| Crystal | Symmetry | Case | Theory | Remark | Result |
|---|---|---|---|---|---|
| D022 TaPd3 | - | Fe_{Pd} defect (site 1 of 2), sublattice concentration 1/27 | GGA-PBEsol | - | near-Fermi-level density of states (DOS, window half-width ≈ 0.4 eV) 0.445 states/eV per atom; degree of spin polarisation around EF -14.10 %; total spin magnetic moment of the cell 1.787 Bohr magnetons; largest atomic spin magnetic moment 2.019 Bohr magnetons |
| PtAg3 | - | (010) thin film, approximately 8 Å thick, {110} in cubic notation | BEEF-vdW | - | work function Φ 4.67 eV |
| Sn4Hg2Se3Te3 | Pm | - | r2SCAN meta-GGA | - | average volume per atom 31.3 Å³/atom |
| Sc5AgS8 | F-43m | - | PET-OMat-S (machine-learned potential) | - | formation energy per atom -1.70 eV/atom |
| Sc5Ga2Te | Fmmm | neutral V_{Sc} defect (12-fold site), 32-atom host supercell | HISS | - | near-Fermi-level density of states (DOS, window half-width ≈ 0.4 eV) 0.744 states/eV per atom |
| Li2SrAsH | Cmcm | neutral V_{Sr} defect, 40-atom host supercell | GGA-PBEsol | doubtful | total spin magnetic moment of the cell 0.221 Bohr magnetons; largest atomic spin magnetic moment 0.053 Bohr magnetons |
| Rb2KTeH | P4/mmm | - | HISS | - | calculated maximum gap around the Fermi energy 3.481 eV; calculated energy gap between occupied and unoccupied states 3.481 eV |
| SrS2O6 | R3 | 2D slab, number of layers: 1 | GGA-PBEsol | - | conduction band minimum below the vacuum level 2.26 eV |
| Al8P5As3 | Cm | Si substituting for As (site 2 of 2), 16.7% Si | r²SCAN+rVV10 | - | calculated maximum gap around the Fermi energy 1.661 eV; calculated energy gap between occupied and unoccupied states 0.000 eV |
| ordered W0.5Mo0.5Ru3 | P-3m1 | neutral Mo_{Ru} defect (next to 3 Mo, 8 Ru and 1 W), supercell size: 48 atoms, reference: pure elements | GGA-PBEsol | - | formation energy E_f 0.54 eV |
| TiBi2 | Fddd | (100) slab, 7.2 Å thick film | GGA-PBEsol | - | work function Φ 4.17 eV |
| CaCu2O2 | I41/amd | Co substituting for Cu, 12.5% Co | r2SCAN meta-GGA | - | total spin magnetic moment of the cell 2 Bohr magnetons; largest atomic spin magnetic moment 1.893 Bohr magnetons |
| RuCo6Rh2 | Immm | - | TM | doubtful: it includes the strain energy of another functional's geometry | mixing energy relative to RuRh8 and RuCo8 in the I4/mmm structure 110.7 meV/atom |
| Au3Cu2 | Fmmm | - | vdW-DF3-opt2 | - | average volume per atom 15.1 Å³/atom |
| SrAu2Al2 | P4/nmm | (100) slab, 6.7 Å thick film | GGA-PBEsol | - | specific surface energy 1.03 J m-2 |
| SbTeCl | P3m1 | 2D slab, number of layers: 1 | LDA+SOC | - | direction-averaged hole mass mh (harmonic mean) 0.998 m₀ |